- wurtzite beryllia, nearest-neighbor F<sub>O</sub>–B<sub>Be</sub> pair, charge state -1, C1 symmetry: HSE06 at r²SCAN's lattice mean separation of the defect's boron atom from 2 neighbouring oxygen atoms 1.533 angstrom, mean separation of the defect's fluorine atom from 2 neighbouring beryllium atoms 1.583 angstrom